DFT results

monoclinic LiSi2P5 (space group C2/m, monoclinic) was studied in r2SCAN+rVV10, where its formation energy per atom equals -0.26 eV per atom.

orthorhombic OsAsP (space group Pmn2_1, orthorhombic) was studied in r²SCAN (remark: without LO-TO splitting), where its highest Γ-point phonon frequency equals 476 cm⁻¹.

Y5GaAl2Si7 (space group P-6m2) was studied in anisotropic Eliashberg theory in r2SCAN, where its Tc (anisotropic Eliashberg, r2SCAN) equals 5.9 K.

Within r2SCAN+rVV10, orthorhombic TlPbTeI (space group Cmc2_1, orthorhombic) is found to have an average volume per atom of 36.3 Å³ per atom.

tetragonal Ba2BrF2 (space group P4mm, tetragonal) was studied in optB86b-vdW, where its average volume per atom equals 28.9 Å³ per atom.

Within r²SCAN, monoclinic potassium niobium tungsten oxide (K3NbWO7) (space group Cm, monoclinic) is found to have a calculated density of 4.89 g/cm^3, a signed distance to the hull of all other phases (positive above) of 43 meV/atom and an E_coh per atom of 5.57 eV per atom.

Within PBEsol, fully quasi-harmonic, tetragonal intermetallic NaTlBi2 (space group P4/mmm, tetragonal) is found to have a PBEsol orientation-averaged coefficient of linear thermal expansion α at 300 K in the full quasiharmonic approximation of 41.9 ppm/K.

K2PdCl4 (space group P4/mmm) was studied in a calculation of effective masses (r2SCAN on HSE06's structure, without spin-orbit coupling), where its larger of the electron and hole density-of-states effective masses (r2SCAN) equals 9.23 m_0.

Within r²SCAN, cubic lanthanum bismuth nitride (La3BiN) (space group Pm-3m, cubic) is found to have an average volume per atom of 26.8 Å³ per atom.

Within r2SCAN+rVV10, LiCaAs (space group P4/nmm) is found to have a net spin moment of 0.00 Bohr magnetons per atom.

cubic potassium sodium hydride (KNaH2) (space group Fd-3m, cubic) was studied in r2SCAN+rVV10, where its average volume per atom equals 17.7 Å³ per atom.

Within r2SCAN+rVV10, rhombohedral potassium palladium bromide (K2PdBr6) (space group R-3, rhombohedral) is found to have a m*_DOS,e of 1.155 m_0, a minimum directional electron effective mass of 0.53 m_0, a heaviest principal electron mass of 0.602 m_0, an interband spacing to the next-higher band at the electron band edge of 1.11 eV, a density of states effective mass of holes mdh of 4.791 m_0 and a lowest hole effective mass in any crystal direction of 1.614 m_0.

NaUO3 (space group Pnma) was studied in r²SCAN, where its calculated density equals 7.29 g/cm^3, its signed distance to the hull of all other phases (positive above) equals -57 meV/atom and its E_coh per atom equals 6.15 eV per atom. Experiment gives NaUO3 (Pnma) a density of 7.2 g/cm³ (orthorhombic CaTiO3 type, X-ray density, X-ray powder diffraction).

tetragonal yttrium nickel silicide (YNi2Si2) (space group I4/mmm, tetragonal) was studied in r²SCAN, where its ρel-ph (T = 300 K, lowest-resistivity direction) equals 11.84 uOhm cm, its ρ_max/ρ_min over crystal directions equals 1.77, its r2SCAN electron-phonon resistivity at 77 K in the Ziman approximation equals 2.25 uOhm cm, its phonon-limited (1/ρ)(dρ/dT) at T = 300 K from r2SCAN equals 0.38 % per K, its Drude relaxation time at 300 K (r2SCAN) equals 11.3 fs and its ħω_p (r²SCAN) equals 5.09 eV.

Within r2SCAN+rVV10, Y2SiCl2 (space group P-3m1) is found to have a calculated density of 3.53 g/cm^3, a signed distance to the hull of all other phases (positive above) of -18 meV/atom and an E_coh per atom of 5.09 eV per atom.

ZrHg5Cd3 (space group I4mm) was studied in r2SCAN+rVV10, where its average volume per atom equals 21.6 Å³ per atom.

Within r²SCAN, trigonal intermetallic Y3Mg3Pt4Au2 (space group P-3m1, trigonal) is found to have a solar-weighted absorptance of a planar surface of 24 %, a plasmonic quality factor −ε1/ε2 at 633 nm of 1.43, a spectral reflectance at 633 nm of 73 %, a visible light transmittance of a film 10 nm thick of 49 %, a polarization-dependent reflectance difference (633 nm) of 0 points and a principal plasma energy ratio ħω_p,mid/ħω_p,max of 1.

tetragonal vanadium rhodium hydride (V3RhH) (space group P4_2/mmc, tetragonal) was studied in r2SCAN+rVV10, where its highest zone-centre vibrational wavenumber excluding the longitudinal-optical (LO) shift equals 1702 cm⁻¹, its lowest optical phonon frequency equals 128 cm⁻¹ and its in-phase vibration frequency of H and its periodic replicas equals 1409 cm⁻¹.

Within r2SCAN's bands fitted to HSE06's (with spin-orbit coupling), tetragonal copper gallium iodide (CuGaI4) (space group I-4, tetragonal) (temperature: 300, bands: hse06, carriers: holes, doping: 19) is found to have a HSE06 band gap of the underlying bands, including spin–orbit coupling of 2.51 eV.

Within r²SCAN, tetragonal Cs2(N3)Cl (space group I4/mmm, tetragonal) is found to have a net spin moment of 0.00 Bohr magnetons per atom.

tetragonal Ta4PTe4 (space group P4/mcc, tetragonal) was studied in r2SCAN+rVV10, where its calculated density equals 8.00 g/cm^3, its signed distance to the hull of all other phases (positive above) equals 19 meV/atom, its E_coh per atom equals 5.76 eV per atom and its density of states at the Fermi energy equals 0.28 per eV per atom.

Within HSE, YZn3N3 (space group P63/mmc) is found to have a theoretical minimum vertical gap between the valence and conduction bands of 1.83 eV, a calculated density of 6.28 g/cm^3 and a signed distance to the hull of all other phases (positive above) of 3 meV/atom.

orthorhombic francium lithium vanadium oxide (Fr2LiVO4) (space group Cmc2_1, orthorhombic) was studied in r2SCAN+rVV10, where its calculated density equals 6.10 g/cm^3 and its signed distance to the hull of all other phases (positive above) equals -28 meV/atom.

rhombohedral CdZnP2S6 (space group R3, rhombohedral) was studied in r2SCAN+rVV10, where its average volume per atom equals 20.8 Å³ per atom.